Calculated properties

1. H-covered Ru(0001) (1 ML, fcc sites), reaction MoO2Cl2 → MoO2Cl* + Cl*, 1.01 nm² cell: r2SCAN+rVV10 (remark: this method missed its lab check on barriers; a lower path may exist) Ea from the adsorbed state 0.95 eV, ETS − E(separated reactants) 0.47 eV
2. amorphous-phase InGaZnO4, O atom (bonded to 3 In and 1 Zn; 2.94 Å from the defect) at interstitial H (charge +1; as a hydroxyl; nearest metals Ga at 2.3 Å, Zn at 2.5 Å, Zn at 2.5 Å, In at 2.6 Å and Zn at 2.7 Å): LAK on r2SCAN geometries (remark: such values missed their lab check; a learned potential made the glass) ¹⁷O QCC (C_Q) 3.03 MHz